Computed values

PET-OMat-S (machine-learned potential) run on ordered Pt3Si0.5Ge0.5 (space group I-42m, no. 121) finished: formation energy referenced to the I4/mcm phases of Pt3Ge and Pt3Si = 0.821 meV per atom